formula, space group, case, method, remark, energy relative to the C2 order with 67% unlike pairs [meV/atom]
GeSiS2Se2, "P1, triclinic", ordered P1 structure with 67% unlike-atom pairs, optB88-vdW, doubtful: it includes the strain energy of another functional's geometry, 1.002
SeS2, "C2, monoclinic", ordered P1 structure with 33% unlike-atom pairs, LDA, -, -8.013